At the LAK on r2SCAN geometries level, an O atom (bonded to 1 In and 2 Ga; 2.96 Å from the defect) at an O vacancy (charge 0; the missing O was bonded to 1 In and 2 Ga; nearest metals Ga at 1.5 Å, In at 2.1 Å, Ga at 2.1 Å, In at 3.0 Å and In at 3.5 Å) in amorphous In-Ga mixed oxide with a molar In-to-Ga ratio of 2:1 (remark: such values missed their lab check; a learned potential made the glass) shows a quadrupole coupling C_Q of ¹⁷O of 4.64 MHz.
At the LAK on r2SCAN geometries level, an O atom (bonded to 1 In, 1 Ga and 1 Zn; 3.85 Å from the defect) at an O vacancy holding one H (charge -1; as H on metal; the missing O was bonded to 1 In, 1 Ga and 2 Zn; nearest metals Ga at 1.7 Å, Zn at 1.9 Å, Zn at 1.9 Å, In at 2.6 Å and Ga at 3.2 Å) in amorphous indium gallium zinc oxide with an atomic ratio of In:Ga:Zn = 4:2:3 (remark: such values missed their lab check; a learned potential made the glass; metals trap two of the electrons, and in HSE06 such forms are almost never as stable as charge +1) shows a quadrupole coupling C_Q of ¹⁷O of 3.80 MHz.